Calculated properties

- double perovskite Ba2MgWO6 (space group Fm-3m), (100) surface, ending in O over 2 Ba, from the bulk band edges: r2SCAN E_vac − E_VBM 4.24 eV
- orthorhombic ordered Hg0.5Cd0.5S (space group Pna21), (1 0 0) face, terminated by HgCdS2 over HgCdS2: r²SCAN+rVV10 surface energy σ 0.43 J/m^2
- hexagonal InScZr (space group P63/mmc), (0001) face, terminated by half a layer of Zr over ScIn: r2SCAN E_vac − EF 3.23 eV
- orthorhombic As3LaZn3 (space group Pnma), V_{La} defect, in the growth limit that most favours this defect: r²SCAN with HSE06 band edges E_form (EF at midgap) 1.07 eV
- monoclinic zirconium tetrafluoride (space group P21/c), S_{F} defect, 4e site (0.14, 0.66, 0.52): r²SCAN with HSE06 band edges (remark: further charges may be stable) triple donor level (3+/2+) above Ev 3.06 eV, triple donor level (3+/2+) below Ec 4.79 eV, double donor level (2+/+) above Ev 3.22 eV, double donor level (2+/+) below Ec 4.62 eV, donor level (+/0) above Ev 3.60 eV, donor ionization energy (+/0) 4.25 eV
- orthorhombic dicalcium germanide, N_{Ge} defect: r²SCAN with HSE06 band edges unpaired electron count at charge +1 0.00, unpaired electron count at charge 0 1
- monoclinic C3Er2Mo2 (space group C2/m), (1 0 0) face, terminated by Er over Mo: r2SCAN E_vac − EF 3.98 eV
- monoclinic calcium peroxide (space group C2/c), N_{O} defect, reservoirs: phases into which the host would decompose: r²SCAN with HSE06 band edges E_form (EF at midgap) 4.73 eV